Simulation summary

NdMn₄Al₈ (No. 139) / r2SCAN / formation energy per atom: -0.35 eV per atom
Y3Ni3Si (C2/m) / r2SCAN / formation energy per atom: -0.54 eV per atom
K₂Ni(CO₃)(PO₄) (No. 11) / r2SCAN+U / formation energy per atom: -1.94 eV per atom
Sc₂MgPd₂ (No. 127) / r2SCAN / formation energy per atom: -0.74 eV per atom
KNiAsCl₆ (No. 149) / r2SCAN+U+rVV10 / formation energy per atom: -1.16 eV per atom
FrZnBi (No. 187) / r2SCAN+rVV10 / formation energy per atom: -0.34 eV per atom
Rb₂B₂S₅ (No. 62) / r2SCAN+rVV10 / formation energy per atom: -0.91 eV per atom
Na₃PbCe₂S₆ (No. 12) / r2SCAN / formation energy per atom: -1.71 eV per atom
Sr₂PtCu (No. 38) / r2SCAN / formation energy per atom: -0.53 eV per atom
FeNi₅Rh₄ (No. 12) / r2SCAN / formation energy per atom: -0.02 eV per atom
NpHf₂Se₆ (No. 12) / r2SCAN+rVV10 / formation energy per atom: -1.51 eV per atom
RbNpVBr₆ (No. 163) / r2SCAN+U+rVV10 / formation energy per atom: -1.67 eV per atom
LaNbGe3 (P63/mmc) / r2SCAN / formation energy per atom: -0.67 eV per atom
CaPtZnAl₂ (No. 107) / r2SCAN / formation energy per atom: -0.71 eV per atom
C₈H₆O₄ (No. 14) / r2SCAN+rVV10 / formation energy per atom: -0.30 eV per atom
Y2Zn5Al (Cmcm) / r2SCAN / formation energy per atom: -0.42 eV per atom